First-principles data

We ran r2SCAN meta-GGA on an In atom (bonded to 6 O at 2.05 to 2.38 Å) in In-Ga-Zn oxide (amorphous, 2:1:3 metal atomic ratio) (defect-free, quenched sample 7) (remark: such values missed their lab check, which had only other elements; a learned potential made the glass; the sign means little, as η is near 1) and found that its quadrupole coupling C_Q of ¹¹⁵In is -133 MHz and its field-gradient asymmetry η is 0.99.

When ZnSe (F-43m) (in tension along [110], other stresses relaxed) is calculated with r2SCAN meta-GGA, the distance between the Zn-Se neighbours that the load stretches most (at 27.5% tensile strain) is 2.735 Å, the distance between the Zn-Se neighbours that the load stretches most (at 30% tensile strain) is 2.765 Å, the distance between the Zn-Se neighbours that the load stretches most (at 32.5% tensile strain) is 2.797 Å and the distance between the Zn-Se neighbours that the load stretches most (at 35% tensile strain) is 2.828 Å.

When the band of the C-O stretch of O bonded to C and two W (the higher in wavenumber of 2 such; one mode per cell) at the reacting site after the step Mo(CO)6 → Mo(CO)5* + CO* on bare W(110) (1.1 nm² cell) is calculated with DFT (PBEsol) (remark: the product may have lower forms), the mean length of the stretching bonds is 1.286 Å.

We ran r2SCAN meta-GGA on an O atom (bonded to 2 In and 1 Ga; 2.77 Å from the defect) at an O vacancy (charge 0; the missing O was bonded to 2 Ga; nearest metals Ga at 1.6 Å, Ga at 1.7 Å, Ga at 2.6 Å, In at 3.3 Å and In at 3.5 Å) in a-InGaO (In:Ga = 1:2) (remark: not checked against measurements; a learned potential made the glass; with the core hole its sign may differ) and found that its initial-state O 1s binding-energy shift (relative to its element's mean in the defect-free film) is -0.40 eV and its initial-state O 1s binding-energy shift (relative to the same atom without the defect) is -0.05 eV.

We ran HSE06 hybrid DFT on a defect pair of a Si-on-Hf antisite and La on the Hf site in hafnium silicate (HfSiO4) (I41/amd) (in its lowest form at each charge) (remark: not checked against measurements) and found that its relaxation volume (charge -2, Fermi level at the valence band top) is 21.2 Å³ and its relaxation volume (charge -2, Fermi level at the conduction band bottom) is 13.3 Å³.

When the gas-phase protonolysis Rh(hfac)(CO)2 + HI → RhI(CO)2 + Hhfac (Hhfac: hexafluoroacetylacetone (enol), hfac: hexafluoroacetylacetonate) is calculated with transition-state theory with Eckart tunneling on PBE0-D3(BJ)//ωB97X-D3(BJ) (remark: the same calculation in ωB97M-V missed its lab check on rates), the log10 of the rate constant in cm³ molecule⁻¹ s⁻¹ (100 °C, high-pressure limit) is -21.1, the log10 of the rate constant in cm³ molecule⁻¹ s⁻¹ (200 °C, high-pressure limit) is -19.3, the log10 of the rate constant in cm³ molecule⁻¹ s⁻¹ (300 °C, high-pressure limit) is -18.1 and the log10 of the rate constant in cm³ molecule⁻¹ s⁻¹ (400 °C, high-pressure limit) is -17.2.

When O at an interstitial site in wurtzite aluminum nitride (net spin 0 μB at charge 0 and 1 μB at charge -1) is calculated with HISS + one-dimensional multiphonon theory with HSE06 coupling (remark: one charge is never the lowest (negative U); the carrier changes its orbital on the way; one vibration describes it poorly; from an extrapolated curve; such values missed their lab check badly, and real capture can be far faster), the direct multiphonon capture cross-section at 300 K (electron capture at charge 0) is 1e-23 cm².

When Fe at an interstitial site in monoclinic hafnium oxide (net spin 2 μB at charge 0 and 1 μB at charge -1) is calculated with HISS (remark: this method missed its lab check), the transition level above valence band (0/-1) is 6.00 eV and the transition level below conduction band (0/-1) is 0.58 eV.

When InAlP2 (P-4m2) with Se on 1.56% of the P sites (3.4×10²⁰ cm⁻³) (ordered alloy, periodic array of neutral dopants, at the undoped r2SCAN lattice, no spin-orbit coupling) is calculated with LAK on r2SCAN geometries (remark: not checked against measurements; the sampled k-points may miss some valleys), the Fermi level above the conduction band edge (undoped host with as many electrons in jellium) is 0.171 eV.

When gaseous Sn(GeH3)Cl3 (name: trichloro(germyl)tin) is calculated with binary-encounter-Bethe (BEB) theory on G0W0 levels//ωB97X-D3(BJ) (remark: not checked against measurements), the total electron-impact ionization cross section at 100 eV is 17.3 Å², the total electron-impact ionization cross section at 200 eV is 13.0 Å², the total electron-impact ionization cross section at 500 eV is 7.27 Å² and the total electron-impact ionization cross section at 1000 eV is 4.31 Å².

We ran RPBE//r2SCAN+rVV10 on the removal of one surface atom as H2O(g) on rearranged form of fluorinated wurtzite ZnO(10-10), with F, after adsorbing 4.5 HF per nm² (1.34 nm² cell) (remark: not checked against measurements; a rebuilt layer, which a real surface needn't reach; an upper bound) and found that its removal energy (at the easiest site found, with any ligands taken from the surface) is 1.14 eV.

When an intermediate of the gas-phase silylation RuF5 + Si2Cl6 → Ru(SiCl3)F4 + SiCl3F (quartet, whose only reacting bonds are the old Ru-F and the new Si-F) is calculated with ωB97X-D3(BJ), the Si-F distance (bond that the reaction forms) is 1.63 Å and the Si-F Mayer bond order (bond that the reaction forms) is 0.91.

When subsurface interstitial H under the Al-terminated Al3Ti(110) surface (1.4 H atoms/nm², most stable site 2.15 to 5 Å deep) is calculated with rev-vdW-DF2 (remark: this method missed its lab check on pure metals), the absorption energy (H taken from gaseous ½ H2, negative if exothermic) is 0.08 eV and the energy relative to H on the surface is 0.23 eV.

When a ligand-exchange intermediate for Co(CH2CHCH2)(CO)3(g) + SiCl4(g) → CoCl(CO)3(g) + SiCl3CH2CHCH2(g) (singlet, whose only reacting bonds are the old Co-C and the new Co-Cl) is calculated with ωB97M-V//ωB97X-D3(BJ) (remark: not checked against measurements), the enthalpy at 298 K relative to the separated reactants is 109.9 kJ/mol.

When a Cl atom (bonded to Ga) of intact adsorbed GaCl3 on adsorbate-free Rh(111) (coverage 1.01 per nm²) is calculated with r2SCAN ΔSCF on r2SCAN+rVV10 geometries (remark: its lab check passed, but had no case like this; at best metastable, as a reacted form is lower; a charge-transfer final state, so the main line may lie higher), the core-level Cl 2p3/2 binding energy (from the Fermi level, calibrated to one measured line) is 197.92 eV.

We ran r2SCAN meta-GGA on a Zn atom (bonded to 3 O and 1 H; to 4 O without the defect; 1.94 Å from the defect) at an O vacancy holding one H (charge +1; as H on metal; the missing O was bonded to 1 Ga and 2 Zn; nearest metals Ga at 1.8 Å, Zn at 1.9 Å, Zn at 2.4 Å, Zn at 3.3 Å and Zn at 3.4 Å) in a-GaZnO (Ga:Zn = 1:2) (remark: such values missed their lab check; a learned potential made the glass) and found that its quadrupole coupling C_Q of ⁶⁷Zn is -26.6 MHz and its field-gradient asymmetry η is 0.72.

When oxygen interstitial defect in amorphous In-Ga-Zn oxide of metal composition In:Ga:Zn = 3:1:1 (at a site where it rests at charge 0 as a peroxide ion, with O bonded to Zn at 1.97 Å, Ga at 2.04 Å, and O bonded to In at 2.09 Å, In at 2.19 Å, Fermi level at the conduction band minimum, against ½O2) is calculated with HSE06 hybrid DFT (remark: a learned potential made the glass; not checked against measurements, and a related check on crystals missed; one site in one model; includes a lasting rearrangement of the glass), the formation energy (charge -2) is -0.31 eV.

When one He atom in Si-rich a-SiN:H with 13 at.% H (Si52N56H16 model) (at one cell's bottleneck, in a ring of 6 Si and 6 N atoms, centred 1.89 Å from the nearest atom of the undisturbed glass, closest contact He to N 2.14 Å) is calculated with r2SCAN on r2SCAN+rVV10 geometries (remark: not checked against measurements; the glass is a bond-switching model), the barrier to permeation (highest point of the easiest path through the glass, relative to the free gas) is 1.33 eV and the barrier to diffusion (highest point of the easiest path through the glass, relative to the lowest site) is 1.23 eV.

When a defect pair of N on the C site and a C-on-Si antisite in 4H-silicon carbide (4H polytype, charge 0, Cs symmetry, local vibrational mode: the 2nd highest of 3, mostly of atoms other than the defect's C and N, in a phonon gap) is calculated with RPBE at r2SCAN's lattice (remark: its lab check passed, but had no case like this), the harmonic wavenumber is 706 cm-1.

When Os on Al's site in α-Al2O3 (R-3c) (charge +2, spin 3/2, about C3 symmetry, nucleus: O with 3 Al at 1.90 to 2.07 Å and 1 Os at 1.91 Å, 1.91 Å from the atom with the most spin, mean of 3 alike) is calculated with PBEsol on HSE06 geometries, the isotropic ¹⁷O hyperfine coupling a is -1.90 MHz, the axial ¹⁷O hyperfine coupling b (A∥ = a + 2b) is 5.12 MHz, the quadrupole coupling eQVzz/h of ¹⁷O is -3.14 MHz and the net spin on the atom (in its Voronoi cell) is 0.200 electrons.

When a surface O atom (bonded to 2 La, and to Ti of the adsorbate; 0.1 Å below the adsorbate-free surface's top heavy atom) beside the adsorbed product of the step O-Ti(NMe2)3* + H2O → O-Ti(NMe2)2(OH)* + HNMe2 (earlier: Ti(NMe2)4 binds at O-H and loses NMe2 as HNMe2) on hydroxylated hexagonal La2O3(0001) (10.0 OH/nm²) (coverage 0.83 per nm²) is calculated with r2SCAN ΔSCF on r2SCAN+rVV10 geometries (remark: its lab check passed, but had no case like this; one of several forms of this termination; the surface is metastable, as it has a lower form; the substrate's O line converged slowly; the product may have lower forms; a little less sure, as it converged slowly), the core-level O 1s binding-energy shift (relative to the substrate's own line) is 1.03 eV and the final-state (screening) part of the O 1s shift (relative to the substrate's own line) is 0.20 eV.

When gaseous W(CO)5(SMe2) (name: pentacarbonyl(dimethyl sulfide)tungsten) is calculated with binary-encounter-Bethe (BEB) theory on Hartree-Fock orbitals with an ωB97M-V threshold (remark: not checked against measurements), the electron-impact ionization rate coefficient (Maxwellian electrons, kT = 2 eV) is 1.4e-15 m³/s, the electron-impact ionization rate coefficient (Maxwellian electrons, kT = 3 eV) is 7.7e-15 m³/s, the electron-impact ionization rate coefficient (Maxwellian electrons, kT = 5 eV) is 3.8e-14 m³/s and the electron-impact ionization rate coefficient (Maxwellian electrons, kT = 10 eV) is 1.8e-13 m³/s.

We ran HSE06 on r2SCAN geometries on an In atom (neighbours O at 2.10, 2.13, 2.16, 2.17 and 2.47 Å; nearest metal Ga at 2.96 Å; 2.15 Å from the defect) with the most spin in its sphere at an O vacancy with one H 2.9 Å away (charge 0; as H on metal; the missing O was bonded to 3 In and 1 Ga; the metals nearest to the vacant site are In at 1.8 Å, In at 2.2 Å, Ga at 2.2 Å, In at 3.4 Å and In at 3.6 Å) in amorphous InGaZnO4 (remark: not checked against measurements; a learned potential made the glass; it may ionize in a larger cell; this method's Ga and In couplings were 30 to 70% too small in two measured radicals; the isotropic part lacks core polarization; this form is never the stable one in HSE06) and found that its isotropic ¹¹⁵In hyperfine coupling is 1970 MHz, its principal ¹¹⁵In hyperfine value (smallest in size) is 1914 MHz, its principal ¹¹⁵In hyperfine value (middle in size) is 1919 MHz and its principal ¹¹⁵In hyperfine value (largest in size) is 2078 MHz.

We ran LAK on r2SCAN geometries on an O atom (bonded to 2 Ga and 2 Zn; 3.35 Å from the defect) at interstitial H (charge -1; as H on metal; nearest metals Ga at 1.6 Å, Zn at 1.8 Å, Ga at 3.0 Å, Ga at 3.1 Å and Ga at 3.2 Å) in amorphous Ga-Zn oxide (Ga:Zn = 2:1) (remark: such values missed their lab check; a learned potential made the glass; usually not the lowest form at this charge; includes a lasting rearrangement of the glass) and found that its quadrupole coupling C_Q of ¹⁷O is -2.75 MHz.